- a-InGaZnO₄ cooled at a rate of 270 × 10¹² K/s, O atom (neighbours Ga at 1.95 Å (which has 4 O), Ga at 1.99 Å (5 O), Zn at 2.01 Å (4 O), In at 2.23 Å (5 O)), quenched sample no. 4, free of defects: DFT-r2SCAN (remark: not checked against measurements; a learned potential made the glass) initial-state O 1s binding energy relative to the average for oxygen in the defect-free film 0.07 eV